theta-TaN(0001) terminated by Ta, ordered monolayer of the thiol C10H5F17S (R-SH → RS* + ½ H2, R = 1H,1H,2H,2H-perfluorodecyl), 3.36 molecules/nm², 1 per cell | BEEF-vdW on rev-vdW-DF2 geometries (remark: this kind of calculation missed its lab check; such changes were mostly too negative) | work function change upon coating -0.47 eV
clean rutile TiO₂ (110) surface, ordered monolayer of the sulfonic acid C10H5F17O3S (R-SO3H → RSO3* + H*, R = 1H,1H,2H,2H-perfluorodecyl, H* on a surface anion), 3.49 molecules/nm², 2 per cell | r²SCAN+rVV10 on rev-vdW-DF2 geometries (remark: this kind of calculation missed its lab check; sensitive to the slab's thickness; such changes were mostly too negative) | coating-induced vacuum level shift without band bending 1.16 eV